Calculated properties

Calculations on Ag2 As1 Mn2 S6 [#12] (opposite spins on successive (100) layers) with r2SCAN yield an electronic density of states near the Fermi level (within about 0.4 eV) of 0.454 states/eV per atom and a highest spin magnetic moment among all atomic sites of 3.068 Bohr magnetons. Calculations on Co3 Ni5 [#25] with WC (remark: doubtful: it includes the strain energy of another functional's geometry) yield a formation energy from the elements of 0.0 eV atom⁻¹. With mBEEF, we obtain for Ge1 Ir3 Si1 Ti1 [#187] (in the TiNi3SiGe lattice) an electronic density of states near the Fermi level (within about 0.2 eV) of 0.778 states/eV per atom. With SCAN, we obtain for Co2 Ga1 Nb2 P1 [#122] a theoretical E_g of 0.8 eV. Calculations on SnTiF6 [Fm-3m] with optB86b-vdW yield a V/N of 19 Å^3/atom. In experiments on Ir1 Sb1 Te1 (pyrite type, P213), the density is 11.2 g/cm³ (298 K, ordered, X-ray density). Calculations on Ir1 Sb1 Te1 [#14] with r2SCAN yield a lattice constant a of 6.697 Å, a unit-cell edge length b of 6.439 Å, a lattice constant c of 6.685 Å, a theoretical density of 10.52 g/cc, an average distance from each atom to its closest neighbor of 2.637 Å and a conventional-cell β of 104.8 °. Calculations on W3Ni [Pm-3n] (on the lattice of Cr3Ni) with r2SCAN yield an electronic density of states near the Fermi level (within about 0.2 eV) of 0.629 states/eV per atom and a highest spin magnetic moment among all atomic sites of 0.000 Bohr magnetons. Calculations on Au1 Ca1 In4 Ir1 Sr1 [#1] ((001) in-plane biaxial strain of -1%) with r2SCAN yield a theoretical E_g of 0.0 eV.